Calculated properties

Q: What does r2SCAN give for Ir replacing Ga (Ir_Ga) in CuAu-I ordered InGaAs2 [P-4m2] (net spin 0 μB at charge +2 and 1 μB at charge +1) (remark: one charge would lose its carrier to a band; such values missed their lab check)?
A: The FWHM at 0 K of the luminescence from electron capture by a centre of charge +2 is 0.10 eV.

Q: What does transition-state theory on PBE0-D3(BJ)//ωB97M-V give for the gas-phase reaction Se(NEt2)2 + NH3 → Se(NH2)(NEt2) + HNEt2 (remark: not checked against measurements; the barrier from the reactants' complex may be much higher)?
A: The log10(k′/s⁻¹), with k′ the pseudo-first-order rate constant at 100 Pa co-reactant and 200 °C is -12.0, the log10(k′/s⁻¹), with k′ the pseudo-first-order rate constant at 100 Pa co-reactant and 300 °C is -9.5 and the log10(k′/s⁻¹), with k′ the pseudo-first-order rate constant at 100 Pa co-reactant and 400 °C is -7.8.